With hybrid DFT (HSE06), we obtain for Zn on B's site in BN (space group F-43m) (in its lowest form at each charge) (remark: not checked against measurements) a thermodynamic transition level ε(+1/0) relative to the valence band maximum at a hydrostatic volumetric strain of -1.5% of 0.078 eV, a thermodynamic transition level ε(+1/0) relative to the valence band maximum at a hydrostatic volumetric strain of +1.5% of 0.075 eV, an E$_v$-referenced +1/0 charge-state transition energy at -2% biaxial strain in the (001) plane, most favourable orientation of 0.049 eV, a Fermi level above E$_V$ at which the stable charge state changes between +1 and 0, for the lowest-energy defect orientation at -1% strain under uniaxial stress along [110] of 0.014 eV and a Fermi level above E$_V$ at which the stable charge state changes between +1 and 0, for the lowest-energy defect orientation at +1% strain under uniaxial stress along [110] of 0.058 eV.
Calculations on a defect pair of a native nitrogen interstitial and a substitutional silicon impurity at the aluminum site in wurtzite aluminium nitride (space group P6$_3$mc, #186) (in its lowest form at each charge) with hybrid DFT (HSE06) (remark: not checked against measurements) yield a thermodynamic transition level ε(+1/0) relative to the valence band maximum at a hydrostatic volumetric strain of -1.5% of 1.720 eV, a thermodynamic transition level ε(+1/0) relative to the valence band maximum at a hydrostatic volumetric strain of +1.5% of 1.736 eV, a (+1/0) charge transition level above the VBM at -2% biaxial strain in the (001) plane of 1.883 eV, a (+1/0) charge transition level above the VBM at +2% biaxial strain in the (001) plane of 1.583 eV, a Fermi level above E$_V$ at which the stable charge state changes between +1 and 0, for the lowest-energy defect orientation at -1% strain under uniaxial stress along [100] of 1.753 eV and a Fermi level above E$_V$ at which the stable charge state changes between +1 and 0, for the lowest-energy defect orientation at +1% strain under uniaxial stress along [100] of 1.698 eV.
With hybrid DFT (HSE06), we obtain for a nitrogen interstitial defect in monoclinic hafnium dioxide (space group P2$_1$/c, #14) (in its lowest form at each charge) (remark: the supercell may bias an open shell's anisotropy; not checked against measurements) a thermodynamic transition level ε(+3/+2) relative to the valence band maximum at a hydrostatic volumetric strain of -1.5% of 0.889 eV, a thermodynamic transition level ε(+3/+2) relative to the valence band maximum at a hydrostatic volumetric strain of +1.5% of 1.018 eV, a (+3/+2) charge transition level above the VBM at -2% biaxial strain in the (001) plane of 0.974 eV, a (+3/+2) charge transition level above the VBM at +2% biaxial strain in the (001) plane of 0.994 eV, an ε(+3/+2) − E$_{VBM}$ under [100] uniaxial stress at -1% strain of 0.966 eV and an ε(+3/+2) − E$_{VBM}$ under [100] uniaxial stress at +1% strain of 0.923 eV.
Calculations on P on N's site in β-Si3N4 (space group P63/m) (in its lowest form at each charge) with hybrid DFT (HSE06) (remark: its two charges lie on unlike sites or axes; not checked against measurements) yield a thermodynamic transition level ε(+2/0) relative to the valence band maximum at a hydrostatic volumetric strain of -1.5% of 1.585 eV, a thermodynamic transition level ε(+2/0) relative to the valence band maximum at a hydrostatic volumetric strain of +1.5% of 1.623 eV, a (+2/0) charge transition level above the VBM at -2% biaxial strain in the (001) plane of 1.269 eV, a (+2/0) charge transition level above the VBM at +2% biaxial strain in the (001) plane of 1.965 eV, a Fermi level above E$_V$ at which the stable charge state changes between +2 and 0, for the lowest-energy defect orientation at -1% strain under uniaxial stress along [100] of 1.484 eV and a Fermi level above E$_V$ at which the stable charge state changes between +2 and 0, for the lowest-energy defect orientation at +1% strain under uniaxial stress along [100] of 1.597 eV.
With hybrid DFT (HSE06), we obtain for interstitial H next to interstitial H in 3C-SiC (space group F-43m) (in its lowest form at each charge) (remark: the pair may not be bound; not checked against measurements) a thermodynamic transition level ε(+2/0) relative to the valence band maximum at a hydrostatic volumetric strain of -1.5% of 0.905 eV, a thermodynamic transition level ε(+2/0) relative to the valence band maximum at a hydrostatic volumetric strain of +1.5% of 0.825 eV, an E$_v$-referenced +2/0 charge-state transition energy at +2% biaxial strain in the (001) plane, most favourable orientation of 0.642 eV, a Fermi level above E$_V$ at which the stable charge state changes between +2 and 0, for the lowest-energy defect orientation at -1% strain under uniaxial stress along [110] of 0.816 eV and a Fermi level above E$_V$ at which the stable charge state changes between +2 and 0, for the lowest-energy defect orientation at +1% strain under uniaxial stress along [110] of 0.804 eV.
Calculations on a substitutional magnesium impurity at the copper site in cuprite (dicopper oxide) (in its lowest form at each charge) with hybrid DFT (HSE06) (remark: the supercell may bias an open shell's anisotropy; not checked against measurements) yield a thermodynamic transition level ε(+1/0) relative to the valence band maximum at a hydrostatic volumetric strain of -1.5% of 1.552 eV, a thermodynamic transition level ε(+1/0) relative to the valence band maximum at a hydrostatic volumetric strain of +1.5% of 1.514 eV, an E$_v$-referenced +1/0 charge-state transition energy at -2% biaxial strain in the (001) plane, most favourable orientation of 1.474 eV, an E$_v$-referenced +1/0 charge-state transition energy at +2% biaxial strain in the (001) plane, most favourable orientation of 1.416 eV, a Fermi level above E$_V$ at which the stable charge state changes between +1 and 0, for the lowest-energy defect orientation at -1% strain under uniaxial stress along [110] of 1.517 eV and a Fermi level above E$_V$ at which the stable charge state changes between +1 and 0, for the lowest-energy defect orientation at +1% strain under uniaxial stress along [110] of 1.507 eV.
Calculations on a gold interstitial defect in alpha-quartz silicon(IV) oxide (in its lowest form at each charge) with hybrid DFT (HSE06) (remark: the supercell may bias an open shell's anisotropy; not checked against measurements) yield a thermodynamic transition level ε(+2/+1) relative to the valence band maximum at a hydrostatic volumetric strain of -1.5% of 0.646 eV, a thermodynamic transition level ε(+2/+1) relative to the valence band maximum at a hydrostatic volumetric strain of +1.5% of 0.555 eV, a (+2/+1) charge transition level above the VBM at -2% biaxial strain in the (001) plane of 0.699 eV, a (+2/+1) charge transition level above the VBM at +2% biaxial strain in the (001) plane of 0.478 eV, a Fermi level above E$_V$ at which the stable charge state changes between +2 and +1, for the lowest-energy defect orientation at -1% strain under uniaxial stress along [100] of 0.639 eV and a Fermi level above E$_V$ at which the stable charge state changes between +2 and +1, for the lowest-energy defect orientation at +1% strain under uniaxial stress along [100] of 0.575 eV.
Calculations on a defect pair of a substitutional tin impurity at the gallium site and a substitutional lithium impurity at the zinc site in InGaZnO$_4$ (indium gallium zinc oxide) (space group P2/m, #10) (with its cations ordered, in its lowest form at each charge) with hybrid DFT (HSE06) (remark: the supercell may bias an open shell's anisotropy; not checked against measurements) yield a thermodynamic transition level ε(+1/0) relative to the valence band maximum at a hydrostatic volumetric strain of -1.5% of 0.185 eV, a thermodynamic transition level ε(+1/0) relative to the valence band maximum at a hydrostatic volumetric strain of +1.5% of 0.290 eV, a (+1/0) charge transition level above the VBM at -2% biaxial strain in the (001) plane of 0.283 eV, a (+1/0) charge transition level above the VBM at +2% biaxial strain in the (001) plane of 0.181 eV, an ε(+1/0) − E$_{VBM}$ under [100] uniaxial stress at -1% strain of 0.244 eV and an ε(+1/0) − E$_{VBM}$ under [100] uniaxial stress at +1% strain of 0.232 eV.